First-principles data

At the BEEF-vdW level, a (11$\bar{2}$0)-oriented surface of trigonal Zr$_3$MoAl$_2$N$_2$ (P3m1) (film thickness 7.9 Å) shows an electron work function of 3.48 eV. According to PBEsol, a (001)-oriented surface of tetragonal CaPd$_4$Ge$_2$ (P4$_2$/mnm) (film thickness 5.8 Å) has a density of electronic states g(E) within roughly 0.2 eV on either side of the Fermi level of 0.385 states/eV per atom. According to PBEsol, a substitutional tellurium impurity at the phosphorus site (Te$_\text{P}$) in rock salt scandium monophosphide (on 1 of 27 sublattice sites) has a substitution energy of 0.51 eV. At the MGGAC level, monoclinic Sr$_5$Ca$_2$ (C2/m) shows a density of electronic states g(E) within roughly 0.2 eV on either side of the Fermi level of 1.012 states/eV per atom. According to HSE06, a (11$\bar{2}$0)-oriented surface of rhombohedral CaMgAu$_2$ (R$\bar{3}$m) (film thickness 11.6 Å) (remark: doubtful: it includes the strain energy of another functional's geometry) has a γ$_{surf}$ of 0.82 J/m2. At the HISS+SOC level, a neutral Se vacancy (site 2 of 2) in Cd7S4Se2Te (R3m) (42-atom cell) shows a calculated largest spacing between adjacent energy levels near the Fermi level of 0.737 eV and a calculated energy gap between occupied and unoccupied states of 0.737 eV. At the HISS level, a substitutional indium impurity at the cobalt site (In$_\text{Co}$) in trigonal Co$_2$AlSi$_2$ (P$\bar{3}$m1) (on 1 of 12 sublattice sites) shows a density of electronic states g(E) within roughly 0.4 eV on either side of the Fermi level of 0.129 states/eV per atom. At the r²SCAN level, a (11$\bar{2}$0)-oriented surface of rhombohedral Ba$_4$SSe$_3$ (R$\bar{3}$m) (film thickness 4.6 Å) shows a γ$_{surf}$ of 0.56 J/m2. At the mBEEF level, triclinic Rb$_2$Cd$_2$OSe$_2$ (P$\bar{1}$) shows a calculated band-gap energy of 2.04 eV. At the HSE12+SOC level, a (100)-oriented surface of tetragonal CaAu$_2$Si$_2$ (I4/mmm) (film thickness 6.5 Å) shows a calculated band-gap energy of 0.00 eV. At the r²SCAN level, double perovskite La$_2$MnNiO$_6$ (P2$_1$/c) shows a highest spin magnetic moment among all atomic sites of 2.768 μ_B. Experimentally, La2MnNiO6 (double perovskite) has an ordered moment of 3 μB (ceramic, for Mn, neutron diffraction). At the r2SCAN+SOC level, a (10$\bar{1}$0)-oriented surface of hexagonal WRh$_3$ (P6$_3$/mmc) (film thickness 4.7 Å) shows an electron work function of 4.98 eV. At the LDA level, neutral aluminum on the antimony site (Al$_\text{Sb}$) (next to 1 Al and 3 In) in trigonal InAl$_5$P$_4$Sb$_2$ (P3m1) (48-atom supercell, elemental reference states) (remark: doubtful: it includes the strain energy of another functional's geometry) shows an E$_{form}$ of 0.40 eV. According to HSE03, neutral antimony on the hafnium site (Sb$_\text{Hf}$) (3-fold site) in hexagonal Hf$_3$C$_2$Sb (P6$_3$/mmc) (supercell of 48 atoms) has a density of electronic states g(E) within roughly 0.4 eV on either side of the Fermi level of 0.290 states/eV per atom. At the HSE06 level, a (001)-oriented surface of cubic CrAsSe (P2$_1$3) (film thickness 12.1 Å) shows a calculated band-gap energy of 0.91 eV. According to r2SCAN+D3(BJ)-ATM, a substitutional beryllium impurity at the tin site (Be$_\text{Sn}$) in rhombohedral cadmium metastannate (on 1 of 8 sublattice sites) has a substitution energy of 3.46 eV. According to MACE-MPA-0 (machine-learned potential), monoclinic InGa$_3$Al$_2$P$_6$ (C2) has a ΔE$_f$ of -0.45 eV atom⁻¹. According to r²SCAN, Al substituting for Hg in CdHgS2 (R3m) (1 in 7) has a substitution energy of -1.92 eV. According to PET-OMat-S (machine-learned potential), trigonal MgIr$_2$Sn$_2$ (P$\bar{3}$m1) has a bulk modulus K of 118 GPa. At the HSE06 level, CuAl2-type iron digermanide shows a density of electronic states g(E) within roughly 0.2 eV on either side of the Fermi level of 0.219 states/eV per atom, an electron spin polarization in an energy window around E$_F$ of 45.35 % and a highest spin magnetic moment among all atomic sites of 2.561 μ_B. Experiment gives FeGe2 (I4/mcm) an ordered moment of 1 μB (for Fe, 4.2 K, approximate). According to BLYP, a substitutional antimony impurity at the silicon site (Sb$_\text{Si}$) in orthorhombic IrPtSi$_4$ (Fddd) (on 1 of 16 sublattice sites) (remark: doubtful: it includes the strain energy of another functional's geometry) has a substitution energy of 1.15 eV. At the r²SCAN level, Hg substituting for Zn (next to 4 Hf, 4 Y and 3 Zn) in Y2Hf3Zn2 (R3m) (1 in 8) shows a cell length a of 4.978 Å, a c of 22.13 Å, a ⟨d⟩ from the doped site to its 11 NNs of 3.158 Å and a relative variation of the volume per atom of 1.093 %. According to r²SCAN, monoclinic CoPdNi$_4$ (Cm) has a density of electronic states g(E) within roughly 0.4 eV on either side of the Fermi level of 1.030 states/eV per atom, an electron spin polarization in an energy window around E$_F$ of -72.68 % and a highest spin magnetic moment among all atomic sites of 2.038 μ_B. According to PET-OMat-S (machine-learned potential), a (110)-oriented surface of tetragonal Y$_4$AgIn (P4/mmm) (film thickness 7.5 Å) has a γ$_{surf}$ of 0.80 J/m2. At the HSE06 level, tetragonal ScHfIr$_2$ (P4/mmm) (remark: doubtful: it includes the strain energy of another functional's geometry) shows a ΔE$_f$ of -1.14 eV atom⁻¹. At the MS0 level, a (100)-oriented surface of orthorhombic InAl$_2$As$_3$ (Pmn2$_1$) (film thickness 4.1 Å) shows a CBM depth below vacuum of 3.57 eV. According to MACE-MPA-0 (machine-learned potential), tetragonal Mg$_2$SeTe (I$\bar{4}$2d) has a volume of 30.3 Å3/atom. At the HSE06 level, Ca3Ir2Zn3 (Cmcm) shows a calculated band-gap energy of 0.00 eV. According to r2SCAN+SOC, the (100) surface of LaCuZnGa2 (I-4m2) (8.5 Å film) has a density of electronic states g(E) within roughly 0.2 eV on either side of the Fermi level of 0.603 states/eV per atom. At the r²SCAN level, a (110) thin film of Ti$_5$Ru$_3$ (thickness ≈ 9 Å, Fe substituted for the outermost Ru) shows a density of electronic states g(E) within roughly 0.2 eV on either side of the Fermi level of 0.692 states/eV per atom. According to r²SCAN, a neutral silicon-site vacancy (V$_\text{Si}$) (site 1 of 4) in tetragonal CaY$_3$Si$_8$ (P$\bar{4}$m2) (supercell of 24 atoms) has an average outward relaxation of the first-neighbor shell around the defect of -0.364 Å and a max. displacement of host atoms of 0.371 Å. At the HSE06 level, a (11$\bar{2}$0)-oriented surface of rhombohedral FrKCl$_2$ (R$\bar{3}$m) (film thickness 9.3 Å) shows a CBM depth below vacuum of 1.26 eV.